DFT results

C₂₆H₁₆N₆ in P1̄ | r2SCAN+rVV10 | Pugh's ductility index (B/G) 2.83 | v_l 3.61 km s⁻¹ | sound velocity v_T (shear mode) 1.77 km s⁻¹ | mean sound speed 1.98 km s⁻¹ | Debye temperature 270 K | glass limit of κ_lat 0.83 W/m·K
AlIrCoFe in F4̄3m | DFT-r2SCAN (remark: metallic, and in good metals electrons carry most of the heat) | Pugh's ductility index (B/G) 2.19 | v_l 5.68 km s⁻¹ | sound velocity v_T (shear mode) 3.03 km s⁻¹ | mean sound speed 3.38 km s⁻¹ | Debye temperature 432 K | glass limit of κ_lat 1.2 W/m·K
W₄Hf₉Se in P6₃/mmc | DFT-r2SCAN (remark: metallic, and in good metals electrons carry most of the heat) | Pugh's ductility index (B/G) 2.21 | v_l 4.00 km s⁻¹ | sound velocity v_T (shear mode) 2.13 km s⁻¹ | mean sound speed 2.38 km s⁻¹ | Debye temperature 259 K | glass limit of κ_lat 0.62 W/m·K
IrNiFe₄Si₂ in P4̄m2 | DFT-r2SCAN (remark: metallic, and in good metals electrons carry most of the heat) | Pugh's ductility index (B/G) 2.53 | v_l 6.05 km s⁻¹ | sound velocity v_T (shear mode) 3.08 km s⁻¹ | mean sound speed 3.45 km s⁻¹ | Debye temperature 453 K | glass limit of κ_lat 1.3 W/m·K